DFT results

Within r2SCAN meta-GGA, Zr₆RhP₂ in P6̄2m, no. 189 is found to have a n(Zr 4d) per atom summed over filled states of 3.1, a zirconium 4d band centre (filled states only, Fermi level at zero) of -1.89 eV, a n(Rh 4d) per atom summed over filled states of 8.2, a rhodium 4d band centre (filled states only, Fermi level at zero) of -3.41 eV, a n(P 3p) per atom summed over filled states of 3.8 and a phosphorus 3p band centre (filled states only, Fermi level at zero) of -3.85 eV.